First-principles data

Compound; Space group; Case; Functional; Remark; Result
W2B; I4/mcm; +0.75% biaxial strain in the (110) plane; MS2; -; DOS within ~0.2 eV of EF 0.566 states/eV per atom
AgBa2LiSb2; P-6m2; -; PBE0-1/3; -; calculated smallest direct gap 2.270 eV
IrTi3Sc2; R-3m; -; SCAN+rVV10; -; "DOS within ~0.2 eV of EF 1.169 states/eV per atom; spin polarization ratio near the Fermi energy -2.51 %; maximum atom-resolved spin moment 0.621 μB"
Bi2Sr2O7; Imma; +0.5% biaxial strain parallel to (010); M08-SO; -; calculated band gap 4.0 eV
IrLiTe2; P-3m1; -; r²SCAN+D3(BJ)-ATM; -; E_form -0.6 eV/atom
RbPtO6Cl; P312; -0.5% uniaxial strain along [0001]; PBEsol; -; "total energy per atom referenced to zero strain 0.072 meV/atom; σ (uniaxial, tension positive) -0.308 GPa"
BiYNa2Te3Se; Pm; +2% biaxial strain in (010), no Poisson relaxation; r2SCAN; -; calculated smallest direct gap 1.951 eV
Zn3Be2S3Te2; R3m; -; r2SCAN; -; volume 21 Å³ per atom
Co2Mo; Immm; -; PBEsol; without LO-TO splitting; highest-frequency Γ mode without LO–TO splitting 244 cm^-1
AgGaGeSe4; I-4; -; LDA; -; volume 23 Å³ per atom
Ta2O5; Cmmm; under an applied pressure of 3 GPa; PBEsol; -; frequency of the lowest Γ-point optical mode (negative values denote imaginary frequencies) 18.46 cm^-1
ScGaMgSe2Te2; C2; lattice parameters set to MgGaAlSe2Te2 values; LMBJ; -; calculated smallest direct gap 1.945 eV